* ZrCoPt2 (100) surface [I4/mmm], 5.8 Å thick film: SevenNet-l3i5 (machine-learned potential) surface energy 2.00 J/m²
* ZnTe [Pmmn], Cd substituting for Zn (site 1 of 2), 1 in 12: PBEsol+D3(BJ) (remark: doubtful: it includes the strain energy of another functional's geometry) substitution energy -0.07 eV
* LaZnAs2 [P4/nmm], (100) surface, 4.1 Å film: rev-vdW-DF2 (remark: doubtful) density of states within about 0.2 eV of the Fermi level 0.562 states/eV per atom
* CaIrO3-type MgGeO3, point defect Ag_{Mg}, substitution level 1/6: r²SCAN lattice constant a 2.820 Å, lattice constant b 9.456 Å, lattice constant c 7.025 Å, mean distance from the doped site to its 8 nearest neighbours 2.334 Å, change in volume per atom 3.031 %
* Ir3Co2 (10-11) surface [R-3m], 4.6 Å thick film: r²SCAN magnetic moment 1.21 μB per atom
* SrRhZnIn [R3m], neutral Rh-on-In antisite, 32-atom cell: GGA-PBEsol (remark: doubtful: the average over energy may be far from the value at the Fermi level itself, and can even change the other way) density of states within about 0.4 eV of the Fermi level 0.593 states/eV per atom
* Ni3Si [Pm-3m], Cd substituting for Si, 1 in 8: r²SCAN lattice constant a 3.493 Å, mean distance from the doped site to its 12 nearest neighbours 2.563 Å, change in volume per atom 2.500 %
* A15 Mo3Si [Pm-3n], Fe substituting for Si, 1 in 8: r²SCAN lattice constant a 4.889 Å, mean distance from the doped site to its 12 nearest neighbours 2.738 Å, change in volume per atom 0.246 %
* Mg3Zn4S7 [Cm], point defect F_{i}⁰, 42 atoms per supercell, pure elements as reference: HSE (remark: doubtful: it includes the strain energy of another functional's geometry) formation energy -1.43 eV
* Zr3CrAl2C2 [P3m1], point defect V_{Zr}⁰ (site 2 of 3), 32 atoms per supercell, pure elements as reference: HSE (remark: doubtful: it includes the strain energy of another functional's geometry) formation energy 5.44 eV
* Ta2NbW3 [Cmmm], point defect Nb_{W}⁰ (next to 2 Nb and 6 Ta), 36-atom simulation cell: GGA-PBEsol density of states within about 0.4 eV of the Fermi level 0.739 states/eV per atom
* Co7Pd3 [P-6m2]: HSE formation energy -0.10 eV per atom
* Sr2Pd2SiGe5 [Amm2]: GGA-PBEsol volume 19.8 Å³ per atom
* ZnGa4As4S (11-20) surface [R3m], 7.9 Å thick film: HSE ionization energy 5.55 eV
* Li2AgAsS4 [I-42m]: HSE calculated smallest direct gap 3.042 eV, hole mass (harmonic mean over directions) 1.239 m_e
* Y8GaSe4S3 [R-3m]: GGA-PBEsol density of states within about 0.4 eV of the Fermi level 0.361 states/eV per atom, shear modulus (Hill average) 49.98 GPa, Young's modulus (Hill average) 125.5 GPa, elastic constant C11 149.2 GPa, elastic constant C12 43.98 GPa, elastic constant C13 63.70 GPa
* Cu2CdGeS4 [I-42m], point defect V_{Cd}⁰, 32 atoms per supercell, pure elements as reference: LDA (remark: doubtful: it includes the strain energy of another functional's geometry) formation energy 2.37 eV
* MnTiF6 [Fm-3m], point defect He_{i}⁰, 32-atom simulation cell: LDA+U net spin moment of the cell 20 μB, largest spin moment on one atom 4.636 μB
* V2Ni8AlGa [P-1]: r²SCAN bulk modulus 211 GPa
* IrPd2Te6 (10-10) surface [P-31m], 18.5 Å thick film: r²SCAN mean distance to the nearest neighbour 2.635 Å, distance between the film's outermost nuclei 15.67 Å, shortest distance between two atoms 2.596 Å
* HfZr2S4Se2 [P3m1], point defect Lu_{Hf}, substitution level 1/4: r2SCAN+D3(BJ)-ATM (remark: doubtful) net spin moment of the cell 0.000 μB, largest spin moment on one atom 0.000 μB
* Zr5Mo [P4/mmm], point defect Ta_{Zr} (next to 4 Mo and 9 Zr), substitution level 1/20: LDA density of states within about 0.4 eV of the Fermi level 1.479 states/eV per atom
* YHBrI [P63mc], sheet, 2 layers: mTASK calculated band gap 4.72 eV
* CsNa2Bi [R-3m], neutral Bi vacancy, 32-atom cell: r2SCAN+rVV10 (remark: doubtful) net spin moment of the cell 0.926 μB